First-principles data

## InGaZnO4 [P2/m], Hf on In's site next to a vacancy of Zn, Ga and Zn ordered in rows, charge -1, on the In site with 6 O at 2.17 to 2.23 Å
DFT-r2SCAN results
Bader charge of one Zn atom 4.4 Å from the defect center: 1.35 e
Bader charge of one O atom 4.9 Å from the defect center: -1.31 e

## wurtzite zinc monoxide, Znᵢ-N_O pair, charge +1, atom: Zn with 4 O at 1.92 to 2.32 Å, 1 N at 2.03 Å and 5 Zn at 2.42 to 2.72 Å, part of the defect
DFT-r2SCAN results
ground-state Bader charge of Zn: 1.16 e
Bader charge difference Δq of Zn (defective minus pristine crystal): -0.11 e